We ran PBEsol ΔSCF on r²SCAN+rVV10 geometries on a Sb atom (in C2H7NSSb; bonded to N and S, and to O of the surface) of the adsorbed product of the step O-Sb(NMe2)2* + H2S → O-Sb(NMe2)(SH)* + HNMe2 (earlier: Sb(NMe2)3 binds at O-H and loses NMe2 as HNMe2) on hydroxylated α-cristobalite SiO2(101) (single silanols, 4.9 OH/nm²) (adsorbed at an areal density of 0.61/nm²) (remark: its lab check passed, but had no case like this; its calibration, in a metal, may not carry over; the product may have lower forms; less sure, as electrons probably drifted into a level that the hole pulls down) and found that its core-level Sb 3d5/2 binding energy (from the vacuum level of the adsorbate-free surface, calibrated to one measured line) is 535.85 eV.